According to RPBE//rev-vdW-DF2, the dissociation of adsorbed MoI4 into adsorbed MoI3 and I on C2H5-precovered Mo(110) (3.6 C2H5 per nm²) (simulation cell of 1.12 nm² in the surface plane) (remark: an adsorbed state may be short-lived; it may split as it lands; the barrier may be too high, as the path starts above the reactants' lowest state; the saddle has no imaginary mode on a rigid slab; the layer rearranges into a higher form than its reference, and a lower one may exist) has a reaction barrier measured from the adsorbed reactant of 0.21 eV.
According to HSE06 on r2SCAN+rVV10 geometries, HfO2, antipolar o-phase (Pbca), La on 6.25% of cation sites, 1.56% of O sites vacant for charge compensation and another 1.56% of O sites vacant without compensation (zero stress, one Hf30La2O62 special quasirandom structure (SQS)) (remark: not checked against measurements) has an energy referenced to the polar Pca21 structure of -6.9 meV per formula unit.
According to HSE06 hybrid DFT, C on N's site next to Mg on Al's site in wurtzite AlN (P63mc) (charge +1, spin 1/2, about C1 symmetry, nucleus: Al with 3 N at 1.85 to 1.90 Å and 1 C at 2.25 Å, 2.25 Å from the atom with the most spin) (remark: this charge is never the stable one; the isotropic part lacks core polarization) has a ²⁷Al Fermi contact coupling A_iso of 26.8 MHz and a b(²⁷Al) = (A∥ − A_iso)/2 of 6.78 MHz.
According to r2SCAN meta-GGA, SiGe (F-43m) with Mg on 3.12% of the Ge sites (7.3×10²⁰ cm⁻³) (ordered alloy, periodic array of neutral dopants, at the undoped r2SCAN lattice) (remark: not checked against measurements) has an average linear lattice strain if the cell were allowed to relax of 0.260 %, a dopant lattice expansion coefficient β = (Δa/a)/N of 3.55 Å^3 and a computed strain-induced band-gap shift (dopant lattice strain only) of 0.012 eV.
At the LAK ΔSCF on r2SCAN geometries level, an In atom (neighbours O at 2.03, 2.11, 2.11 and 2.12 Å; nearest metal Zn at 2.85 Å; 2.0 Å from the defect) at an O vacancy (charge +2; the missing O was bonded to 2 In, 1 Ga and 1 Zn; nearest metals In at 2.0 Å, Zn at 2.0 Å, In at 2.4 Å, Ga at 2.6 Å and Ga at 3.6 Å) in amorphous In-Ga-Zn oxide (In:Ga:Zn = 2:3:1) (remark: not checked against measurements; a learned potential made the glass; without the cell's charged background, about 0.2 eV higher per unit of positive charge) shows an In 3d core-level binding energy shift relative to the In average in the defect-free film of 0.70 eV.
At the r2SCAN meta-GGA level, Mg at an W site in a-W64B20N16 (arithmetic mean over sites) (remark: not checked against measurements; a learned potential made the glass; some hops end in hardly any well; only 2 sites gave a value; sites were chosen for an easy hop of the host's atom) shows an Em into a neighbouring V_W of 0.30 eV and an activation energy offset from tungsten self-diffusion by vacancy hopping (migration energy difference minus vacancy binding energy) of -1.15 eV.
According to HSE06-D3(BJ)//r2SCAN+rVV10, a neutral N atom on Si's site in 2×1-reconstructed clean Si(001) surface at +3.0% biaxial in-plane strain (2.51 nm² slab cell) (remark: r2SCAN+rVV10 missed its lab check; a bare dimer is flat rather than buckled in some state; includes a rearrangement of the surface; its electronic state is in doubt; on this stretched face a flat dimer may be lower; the dopant has lost some of that site's bonds) has an E_seg, 9th → 2nd layer (negative if favorable) of -1.24 eV.
According to HSE06 hybrid DFT, As_O in B-Ta2O5 (site 8f (2 × Ta, mean bond length 1.92 Å)) (remark: an unsure finite-size correction; the host's gap is unsure; not checked against measurements) has a (7+/5+) transition level above the valence band of 1.94 eV and a (7+/5+) transition level below the conduction band of 2.81 eV.
At the r2SCAN+rVV10 level, the NbOI2-type TaOClBr monolayer with Cl-bridged metal dimers (Cl and Br alternating on the bridges) (polar input structure, geometry optimized) (remark: not checked against measurements; it has no polar well; another form is lower than the polar one) shows a metal-oxygen chain-axis lattice constant of 3.836 Å, a repeat distance along the halogen-bridged axis of 6.812 Å, a separation of the two outermost atomic planes of 3.93 Å and a metal dimerization, long minus short metal-metal distance across the halogen bridges of 1.026 Å.
According to LAK on r2SCAN geometries, an O atom (bonded to 2 In and 2 Zn; 2.86 Å from the defect) at an O vacancy holding one H (charge -1; as H on metal; the missing O was bonded to 4 In; nearest metals In at 1.7 Å, In at 2.4 Å, In at 2.4 Å, In at 2.8 Å and Zn at 3.4 Å) in In-Zn-O in the amorphous phase (In:Zn at. ratio 5:1) (remark: such values missed their lab check; a learned potential made the glass; metals trap two of the electrons, and in HSE06 such forms are almost never as stable as charge +1) has a NQCC C_Q for ¹⁷O of -1.78 MHz.
According to optB88-vdW//rev-vdW-DF2, the reaction Ir(CH2CHCH2)(CO)3(g) + 6 H2O(g) → Ir(s) + 3 CO2(g) + 3 CO(g) + 17/2 H2(g) (remark: this method missed its lab check, putting depositions too far uphill) has a reaction energy without zero-point or thermal corrections of 4.13 eV, a thermodynamic driving force as ΔG of reaction at 200 °C, each gas at 1 bar of -1.62 eV, a thermodynamic driving force as ΔG of reaction at 300 °C, each gas at 1 bar of -2.48 eV and a thermodynamic driving force as ΔG of reaction at 400 °C, each gas at 1 bar of -3.35 eV.
According to r2SCAN meta-GGA, Ni-Si divacancy in NiSi (Pnma) (remark: this method missed its lab check on diffusion in compounds; the path runs obliquely to this direction) has a migration barrier along the a axis of 1.00 eV and a Qa (E_f + Em), stoichiometric crystal at 300 °C of 3.38 eV.
At the r2SCAN ΔSCF level, Au on Si's site next to interstitial Na in diamond cubic Si (Fd-3m) (charge -2, atom: Au with 4 Si at 2.31 to 2.44 Å and 1 Na at 2.55 Å, part of the defect) (remark: such values missed their lab check, which had only other elements; the reference defect: the ground state's spin is unsure; one k-point can split like atoms by about 0.3 eV; the frozen core may make Au's shifts too large; less sure, as charge may have moved towards the hole) shows a ΔEB(Au 4f) relative to Au_Si (q = -1) of -1.07 eV and a final-state screening term in ΔEB(Au 4f) relative to Au_Si(q = -1) of 0.04 eV.
According to r2SCAN meta-GGA, Ni migration by the interstitial mechanism in TaN (P-62m) has a net atomic charge of Ni from Bader analysis, lowest-energy state of -0.49 e, a magnetic moment of Ni in the lowest-energy state of 0 μ_B, a ΔV_rel (ground state) of 13.1 Å^3, a shortest Ni-N distance in the lowest-energy state of 1.90 Å and a shortest Ni-Ta distance in the lowest-energy state of 2.14 Å.
According to r2SCAN meta-GGA, layered hexagonal (held flat) AlN with Ca on 16.7% of the cation sites and Si on 16.7% of the cation sites (clamped to the wurtzite phase's (0001) plane at -2% biaxial strain, one quasi-random Al32Ca8Si8N48 cell) (remark: not checked against measurements) has an energy relative to the wz film of 568.0 meV per formula unit.
At the ωB97M-V/SMD//B3LYP-D4 level, the aqueous cleavage of the Si-H bond of SiH(SiH3)2-H (a cluster model of silicon) by HF (4 further explicit waters, etchant at 1 mol/L, associative path) (remark: this method missed its lab check) shows a largest free energy barrier at 25 °C measured from the reactants or any preceding minimum of 87.4 kJ/mol, a decadic logarithm of the Eyring–Polanyi rate per bond in s⁻¹ at 25 °C with etchant at 1 mol dm⁻³ of -2.5 and a base-10 logarithm of the second-order rate constant per bond in L/(mol·s) from the Eyring equation at 25 °C and infinite dilution of -2.5.